First-principles data

* Ga2 La1 Ni4 Zn1 (space group R-3m): r2SCAN Zn NQCC (absolute value) 0.774 MHz, highest-frequency Zn NQR line 0.232 MHz, electric field gradient Vzz at Ga 5.80 ×10²¹ V/m², Ga-site field-gradient asymmetry parameter 0.00, Ga NQCC (absolute value) 24.0 MHz, highest-frequency Ga NQR line 12.0 MHz
* Al1 Hf2 Ir2 Ni2 Zn1 (space group P-4m2): r2SCAN Zn NQCC (absolute value) 0.366 MHz, highest-frequency Zn NQR line 0.110 MHz, electric field gradient Vzz at Al -0.01 ×10²¹ V/m²
* As2 Cs1 In1 Zn1 (space group C2/m): r2SCAN+rVV10 Zn NQCC (absolute value) 12.9 MHz, highest-frequency Zn NQR line 3.75 MHz, electric field gradient Vzz at In 14.2 ×10²¹ V/m², In-site field-gradient asymmetry parameter 0.15, In NQCC (absolute value) 265 MHz, highest-frequency In NQR line 44.1 MHz
* BaCuSn2S4 (space group Cmcm): r2SCAN Cu NQCC (absolute value) 14.1 MHz, highest-frequency Cu NQR line 7.05 MHz, electric field gradient Vzz at Sn -2.96 ×10²¹ V/m², Sn-site field-gradient asymmetry parameter 0.46
* SrPuCl6 (space group R-3): r2SCAN+U Cl NQCC (absolute value) 12.9 MHz, highest-frequency Cl NQR line 6.49 MHz
* Ba1 Cu1 Sb1 (space group I41md): r2SCAN+rVV10 Cu NQCC (absolute value) 49.7 MHz, highest-frequency Cu NQR line 24.8 MHz, electric field gradient Vzz at Sb -16.2 ×10²¹ V/m², Sb-site field-gradient asymmetry parameter 0.10, Sb NQCC (absolute value) 212 MHz, highest-frequency Sb NQR line 63.6 MHz
* BaIr2Cu (space group R3m): r2SCAN Cu NQCC (absolute value) 29.2 MHz, highest-frequency Cu NQR line 14.6 MHz
* As1 La1 Ni1 P1 Rh1 (space group P4/nmm): r2SCAN As NQCC (absolute value) 94.1 MHz, highest-frequency As NQR line 47.0 MHz, electric field gradient Vzz at P -0.72 ×10²¹ V/m², P-site field-gradient asymmetry parameter 0.00
* MnPd3Cu4 (space group I4/mmm): r2SCAN Cu NQCC (absolute value) 9.23 MHz, highest-frequency Cu NQR line 4.71 MHz
* Co1 Cu1 Sc1 Si2 (space group I-4m2): r2SCAN Co NQCC (absolute value) 25.3 MHz, highest-frequency Co NQR line 5.42 MHz, electric field gradient Vzz at Cu 0.20 ×10²¹ V/m², Cu-site field-gradient asymmetry parameter 0.00, Cu NQCC (absolute value) 1.08 MHz, highest-frequency Cu NQR line 0.539 MHz
* Nb1 Ni2 Zn2 (space group Cmmm): r2SCAN Ni NQCC (absolute value) 2.19 MHz, highest-frequency Ni NQR line 1.15 MHz, electric field gradient Vzz at Zn -1.73 ×10²¹ V/m², Zn-site field-gradient asymmetry parameter 0.49, Zn NQCC (absolute value) 5.10 MHz, highest-frequency Zn NQR line 1.47 MHz
* Bi1 Ga1 In3 (space group P21/m): r2SCAN+rVV10 Bi NQCC (absolute value) 151 MHz, highest-frequency Bi NQR line 23.3 MHz
* Ir1 Ni2 Sr1 (space group Pmmn): r2SCAN Ni NQCC (absolute value) 20.5 MHz, highest-frequency Ni NQR line 10.8 MHz
* Al1 Ni1 Zr2 (space group P-1): r2SCAN Al NQCC (absolute value) 5.59 MHz, highest-frequency Al NQR line 1.68 MHz
* Au2 Mg1 Sr1 (space group R-3m): r2SCAN Mg NQCC (absolute value) 11.8 MHz, highest-frequency Mg NQR line 3.54 MHz
* N3 Sc2 Ti1 (space group I4/mmm): r2SCAN Ti NQCC (absolute value) 22.3 MHz, highest-frequency Ti NQR line 4.77 MHz
* C15H20BrNO3 (space group P21): r2SCAN+rVV10 Br NQCC (absolute value) 550 MHz, highest-frequency Br NQR line 276 MHz
* Al1 La1 Zn1 (space group Ima2): r2SCAN Zn NQCC (absolute value) 6.61 MHz, highest-frequency Zn NQR line 1.86 MHz, electric field gradient Vzz at Al -0.70 ×10²¹ V/m², Al-site field-gradient asymmetry parameter 0.38, Al NQCC (absolute value) 2.50 MHz, highest-frequency Al NQR line 0.729 MHz
* Ca1 Cu2 Si1 (space group P63/mmc): r2SCAN Cu NQCC (absolute value) 28.3 MHz, highest-frequency Cu NQR line 14.2 MHz, electric field gradient Vzz at Si 2.32 ×10²¹ V/m², Si-site field-gradient asymmetry parameter 0.00
* I6 In1 Rb2 Sb1 (space group R3): r2SCAN+rVV10 Sb NQCC (absolute value) 2.26 MHz, highest-frequency Sb NQR line 0.679 MHz
* Cu1 In4 Mg1 S8 (space group R3m): r2SCAN Mg NQCC (absolute value) 0.544 MHz, highest-frequency Mg NQR line 0.163 MHz
* Mg2TiGa (space group P4/mmm): r2SCAN Ti NQCC (absolute value) 7.01 MHz, highest-frequency Ti NQR line 1.50 MHz, electric field gradient Vzz at Ga 6.68 ×10²¹ V/m², Ga-site field-gradient asymmetry parameter 0.00, Ga NQCC (absolute value) 27.6 MHz, highest-frequency Ga NQR line 13.8 MHz
* Ga2 V5 Zn2 (space group C2/m): r2SCAN Ga NQCC (absolute value) 11.6 MHz, highest-frequency Ga NQR line 5.81 MHz
* La1 N4 Na2 Re1 (space group Pmn21): r2SCAN La NQCC (absolute value) 30.9 MHz, highest-frequency La NQR line 6.27 MHz, electric field gradient Vzz at Re 13.5 ×10²¹ V/m², Re-site field-gradient asymmetry parameter 0.68, Re NQCC (absolute value) 633 MHz, highest-frequency Re NQR line 176 MHz
* Cs2V4O9 (space group P42/m): r2SCAN+U V NQCC (absolute value) 9.10 MHz, highest-frequency V NQR line 1.95 MHz
* Al1 Au1 Ba1 (space group P4/nmm): r2SCAN Al NQCC (absolute value) 2.40 MHz, highest-frequency Al NQR line 0.719 MHz
* Cs1 Na1 Pa1 S3 (space group P21/m): r2SCAN+rVV10 Na NQCC (absolute value) 2.44 MHz, highest-frequency Na NQR line 1.32 MHz
* Bi2 Cr1 Sc6 (space group P-62m): r2SCAN Bi NQCC (absolute value) 39.6 MHz, highest-frequency Bi NQR line 6.59 MHz
* SrCu2Ga (space group P63/mmc): r2SCAN Cu NQCC (absolute value) 34.1 MHz, highest-frequency Cu NQR line 17.0 MHz, electric field gradient Vzz at Ga 9.42 ×10²¹ V/m², Ga-site field-gradient asymmetry parameter 0.00, Ga NQCC (absolute value) 39.0 MHz, highest-frequency Ga NQR line 19.5 MHz
* CdSnSbAs (space group R3m): r2SCAN+rVV10 Sb NQCC (absolute value) 208 MHz, highest-frequency Sb NQR line 62.4 MHz, electric field gradient Vzz at As 18.3 ×10²¹ V/m², As-site field-gradient asymmetry parameter 0.00, As NQCC (absolute value) 138 MHz, highest-frequency As NQR line 69.0 MHz
* Cs1 Rb1 Se3 U1 (space group C2/c): r2SCAN+rVV10 Rb NQCC (absolute value) 12.8 MHz, highest-frequency Rb NQR line 6.88 MHz
* Au1 Ba1 Sr1 Zn1 (space group Amm2): r2SCAN Sr NQCC (absolute value) 25.1 MHz, highest-frequency Sr NQR line 3.96 MHz, electric field gradient Vzz at Zn 4.73 ×10²¹ V/m², Zn-site field-gradient asymmetry parameter 0.05, Zn NQCC (absolute value) 14.0 MHz, highest-frequency Zn NQR line 4.19 MHz